Computed values

Within r²SCAN+rVV10 with HSE06 band edges, 1L-SnSe2/1L-WSe2 (remark: this method failed a lab check: barrier for holes) is found to have a hole barrier from the lower sheet into the upper of 1.225 eV.
O-terminated diamond(001) covered by LaPt5 was studied in r2SCAN, where its interface energy equals -0.97 J/m².
Within r²SCAN+rVV10 with HSE06 band edges, I-42d CuInS2(110) on Fd-3m Ge(110) (remark: not checked against measurements) is found to have a valence offset (film less substrate) of -1.04 eV and a conduction offset (film less substrate) of -0.52 eV.
Ia-3 Gd2O3(110) on Pnma Sb2S3(100) was studied in r²SCAN+rVV10, where its work of separation equals 0.63 J/m², its shortest distance across equals 2.01 Å and its interface dipole equals -1.31 eV.
Within HSE06, Pt_Co at the A-type CoSi2(111)/Si(111) interface (areal density 1.95 × 10¹⁴ cm⁻²) (remark: another sort of site lies lower; the contact is strongly strained; an idealized interface; the same calculation in r2SCAN failed its lab check) is found to have an energy relative to the main interface site (in place of Si, in the second atomic layer of Si) of 0.00 eV, an energy relative to the main interface site (in place of Co, in the second atomic layer of CoSi2) of 0.00 eV and an energy relative to the main interface site (in place of Co, in the interior of CoSi2) of -0.54 eV.
Within r²SCAN+rVV10, P63/mmc PtSn(10-10) on P-3m1 NiTe2(0001) is found to have a work of separation of 0.83 J/m², a shortest distance across of 2.86 Å and a contact potential of -0.17 eV.
Within r²SCAN+rVV10, hexagonal VP(10-10)/trigonal CaMg2Sb2(10-11) is found to have a shortest distance across of 2.56 Å and an interface dipole of 1.50 eV.
cubic ScB12(111)/1T-PtTe2(0001) was studied in r²SCAN+rVV10, where its work of separation equals 1.02 J/m², its shortest distance across equals 2.28 Å and its contact potential equals 0.71 eV.